Simulation summary

crystal & symmetry & theory & volume [Å3/atom] \\
\hline
MgGeO$_{2}$ & C2/m & rev-vdW-DF2 & 12 \\